* rhombohedral Sn2Te3 in R-3m: Boltzmann equation in r2SCAN+rVV10 (remark: without scattering by electrons; metallic, and in good metals electrons carry most of the heat; the lattice part leaves out scattering by electrons, so may be too high) lattice thermal conductivity anisotropy ratio κ_max/κ_min at 300 K (BTE, r2SCAN) 2.94, κ_lat along the lowest-conductivity axis (T = 300 K, r2SCAN+rVV10) 0.78 W/m·K, mean κ_lat at T = 300 K obtained by solving the phonon Boltzmann equation with r2SCAN force constants 1.79 W/m·K
* cubic GdRhTe in F-43m: Boltzmann equation in r2SCAN (remark: without scattering by spins) lattice thermal conductivity anisotropy ratio κ_max/κ_min at 300 K (BTE, r2SCAN) 1.00, κ_lat along the lowest-conductivity axis (T = 300 K, BTE, r²SCAN) 4.86 W/m·K, mean κ_lat at T = 300 K obtained by solving the phonon Boltzmann equation with r2SCAN force constants 4.86 W/m·K
* rhombohedral CoPtF6 in R-3: Boltzmann equation in r2SCAN (remark: without scattering by spins) lattice thermal conductivity anisotropy ratio κ_max/κ_min at 300 K (BTE, r2SCAN) 1.46, κ_lat along the lowest-conductivity axis (T = 300 K, BTE, r²SCAN) 8.80 W/m·K, κl,avg at T = 300 K (r²SCAN) 10.16 W/m·K
* monoclinic HgCrTeO6 in C2/c: Boltzmann equation in r2SCAN (remark: without scattering by spins) lattice thermal conductivity anisotropy ratio κ_max/κ_min at 300 K (BTE, r2SCAN) 2.63, smallest principal value of the lattice thermal conductivity tensor at 300 K calculated with the r²SCAN functional 1.63 W/m·K, mean κ_lat at T = 300 K obtained by solving the phonon Boltzmann equation with r2SCAN force constants 3.12 W/m·K
* Mg2Cd3Se5 in I-4m2: Boltzmann equation in r2SCAN+rVV10 lattice thermal conductivity anisotropy ratio κ_max/κ_min at 300 K (BTE, r2SCAN) 1.36, κ_lat along the lowest-conductivity axis (T = 300 K, BTE, r²SCAN) 3.85 W/m·K, mean relative phonon linewidth at 300 K (dispersion-corrected r2SCAN) 1.5 %, mean κ_lat at T = 300 K obtained by solving the phonon Boltzmann equation with r2SCAN force constants 4.77 W/m·K
* rhombohedral Mo3Se3I in R-3: Boltzmann equation in r2SCAN+rVV10 (remark: without scattering by electrons; metallic, and in good metals electrons carry most of the heat; the lattice part leaves out scattering by electrons, so may be too high) lattice thermal conductivity anisotropy ratio κ_max/κ_min at 300 K (BTE, r2SCAN) 1.05, κ_lat along the lowest-conductivity axis (T = 300 K, BTE, r²SCAN) 4.05 W/m·K, mean phonon thermal conductivity κph at 300 K calculated using r2SCAN with van der Waals corrections 4.11 W/m·K
* rhombohedral GaAlBi2 in R3m: Boltzmann equation in r2SCAN+rVV10 (remark: without scattering by electrons; metallic, and in good metals electrons carry most of the heat; the lattice part leaves out scattering by electrons, so may be too high) lattice thermal conductivity anisotropy ratio κ_max/κ_min at 300 K (BTE, r2SCAN) 1.08, κ_lat along the lowest-conductivity axis (T = 300 K, BTE, r²SCAN) 16.39 W/m·K, mean phonon thermal conductivity κph at 300 K calculated using r2SCAN with van der Waals corrections 17.3 W/m·K
* monoclinic LuMoO4 in C2/c: Boltzmann equation in r2SCAN (remark: without scattering by spins) lattice thermal conductivity anisotropy ratio κ_max/κ_min at 300 K (BTE, r2SCAN) 1.27, κ_lat along the lowest-conductivity axis (T = 300 K, BTE, r²SCAN) 4.57 W/m·K, κl,avg at T = 300 K (r²SCAN) 5.24 W/m·K
* monoclinic BaCaFeN2 in C2/m: Boltzmann equation in r2SCAN (remark: without scattering by spins) lattice thermal conductivity anisotropy ratio κ_max/κ_min at 300 K (BTE, r2SCAN) 1.57, κ_lat along the lowest-conductivity axis (T = 300 K, BTE, r²SCAN) 4.79 W/m·K, κl,avg at T = 300 K (r²SCAN) 6.21 W/m·K
* SrZrP2 in R-3m: Boltzmann equation in r2SCAN (remark: without scattering by electrons; metallic, and in good metals electrons carry most of the heat; the lattice part leaves out scattering by electrons, so may be too high) lattice thermal conductivity anisotropy ratio κ_max/κ_min at 300 K (BTE, r2SCAN) 1.02, κ_lat along the lowest-conductivity axis (T = 300 K, BTE, r²SCAN) 9.07 W/m·K, κl,avg at T = 300 K (r²SCAN) 9.2 W/m·K
* BeSiAsP in Cc: Boltzmann equation in r2SCAN lattice thermal conductivity anisotropy ratio κ_max/κ_min at 300 K (BTE, r2SCAN) 1.09, κ_lat along the lowest-conductivity axis (T = 300 K, BTE, r²SCAN) 73.33 W/m·K, mean fractional phonon linewidth ⟨Γ/ω⟩ at T = 300 K from r²SCAN 0.3 %, mean κ_lat at T = 300 K obtained by solving the phonon Boltzmann equation with r2SCAN force constants 76.13 W/m·K
* monoclinic SrFeTeO6 in C2: Boltzmann equation in r2SCAN (remark: without scattering by spins) lattice thermal conductivity anisotropy ratio κ_max/κ_min at 300 K (BTE, r2SCAN) 1.81, smallest principal value of the lattice thermal conductivity tensor at 300 K calculated with the r²SCAN functional 4.09 W/m·K, mean κ_lat at T = 300 K obtained by solving the phonon Boltzmann equation with r2SCAN force constants 6.11 W/m·K